Computed values

Calculations on FeZrO₃ [R3̄, No. 148] with r2SCAN+rVV10 yield a mean voltage with Li down to 0.05 V of 1.01 V, a capacity for Li down to 0.05 V of 550 mAh/g and a change of volume with Li down to 0.05 V of 52 %.
With r2SCAN meta-GGA, we obtain for UTiO₄ [C2/c, No. 15] a mean voltage with Li down to 0.05 V of 0.38 V, a capacity for Li down to 0.05 V of 587 mAh/g and a change of volume with Li down to 0.05 V of 75 %.
Calculations on LaCrS₃ [Pnma, No. 62] with r2SCAN meta-GGA yield a mean voltage with Li down to 0.05 V of 1.23 V, a capacity for Li down to 0.05 V of 373 mAh/g and a change of volume with Li down to 0.05 V of 57 %.
Calculations on UMoO₄ [P2/c, No. 13] with r2SCAN+rVV10 yield a mean voltage with Li down to 0.05 V of 0.81 V, a capacity for Li down to 0.05 V of 539 mAh/g and a change of volume with Li down to 0.05 V of 67 %.
With r2SCAN+rVV10, we obtain for HfSnS₃ [Pnma, No. 62] a mean voltage with Li down to 0.05 V of 0.92 V, a capacity for Li down to 0.05 V of 664 mAh/g and a change of volume with Li down to 0.05 V of 109 %.
With r2SCAN+U, we obtain for Fe7O9F3 [P1] (metal: Li, role: anode) a mean voltage with Li down to 0.05 V of 1.80 V, a capacity for Li down to 0.05 V of 951 mAh/g and a change of volume with Li down to 0.05 V of 69 %.
With r2SCAN+rVV10, we obtain for TaNbO5 [Cc] a mean voltage with Li down to 0.05 V of 0.89 V, a capacity for Li down to 0.05 V of 757 mAh/g and a change of volume with Li down to 0.05 V of 86 %.
Calculations on Pa₂VO₆ [C2/m, No. 12] with r2SCAN+rVV10 yield a mean voltage with Li down to 0.05 V of 0.36 V, a capacity for Li down to 0.05 V of 528 mAh/g and a change of volume with Li down to 0.05 V of 85 %.